DFT results

| Formula | Functional | Interatomic distance from magnesium to the carbon atom of the leaving ligand in the reactant [Å] | sum of Wiberg-Mayer bond orders to the leaving ligand | Relaxed force constant of the bond that breaks [N/m] | net Bader charge on the leaving group in the reactant [e] | Electronic dissociation energy to unrelaxed fragments [kJ mol⁻¹] |
|---|---|---|---|---|---|---|
| gas-phase reaction MgCp(nPr) → MgCp + nPr | PBE0-D3(BJ) | 2.096 | 0.60 | 152 | -0.75 | 280 |